Computed values

Task: estimate the rev-vdW-DF2//r²SCAN+rVV10 result for an inhibitor layer of 1,3-diisopropylimidazol-2-ylidene (bound by IiPr → C9H15N2* + ½ H2) on clean (110) surface of tungsten (surface cell area 1.48 nm²) (remark: r2SCAN+rVV10 missed its lab check on layers' densities and losses).
Answer: ΔE_rxn per added molecule, 0 → 0.7 nm⁻² -3.42 eV, ΔE_rxn per added molecule, 0.7 → 1.3 nm⁻² -3.25 eV and ΔE_rxn per added molecule, 1.3 → 2 nm⁻² -1.37 eV